Calculated properties

At the hybrid DFT (HSE06) level, HgPb3Se3Te (R3m) (at 2 GPa) shows a calculated band gap of 0.69 eV.
At the DFT-PBEsol level, Rb2TaSBr5 (I4mm) shows a shear modulus (Hill average) of 6.75 GPa, a Young's modulus (Hill average) of 17.27 GPa, an elastic constant C11 of 27.72 GPa, an elastic constant C12 of 5.08 GPa and an elastic constant C13 of 8.75 GPa.
According to DFT (LDA), ordered MoS0.5Se0.5Te (R3m, no. 160) (+1.2% isotropic strain within the (0001) plane) has an energy relative to the unstrained cell of 3.827 meV/atom and a mean in-plane stress, positive in tension of 2.385 GPa.
At the DFT (r2SCAN) level, Cs5AuO2Se (P4/mmm, no. 123) (at the lattice parameters of Cs5AuO2Te) (remark: without LO-TO splitting) shows a highest zone-center phonon of 565 cm⁻¹.
According to HISS+SOC, WRu3 (Pmmn) (remark: doubtful: it includes the strain energy of another functional's geometry) has an energy relative to the P63/mmc structure of 25.78 meV/atom.
According to LAK, TiMo2AlC2 (P63/mmc, no. 194) has a density of states within about 0.4 eV of the Fermi level of 0.439 states/eV per atom.
At the hybrid DFT (HSE06) level, PdNiCuGa (I-4m2) shows a volume of 12.7 Å³ per atom.
At the SG4 level, KGeSb (R3m, no. 160) shows a calculated smallest direct gap of 0.445 eV.
According to optB86b-vdW, AgGeSiAs2P (P1, no. 1) (remark: doubtful: it includes the strain energy of another functional's geometry) has an energy of mixing from AgGeSiP3 and AgGeSiAs3 in the Cm structure of 9.279 meV/atom.
According to hybrid DFT (HSE06), MoRuHg (I4mm, no. 107) (at the lattice parameters of MoRuAu) has a density of states within about 0.2 eV of the Fermi level of 0.359 states/eV per atom and a mean Fermi velocity of 4.908 10⁵ m/s.
According to DFT-PBEsol, Au4SnIn (Cmmm, no. 65) has a lowest optical phonon at the zone centre (negative if imaginary) of 29.60 cm⁻¹, an electron-phonon coupling constant λ of 0.590 and an electrons' mean free path at 300 K of 8.604 nm.
At the DFT-PBEsol level, ordered Pd3AuZn1.5Cd0.5 (I4mm, no. 107) shows a volume of 14.9 Å³ per atom.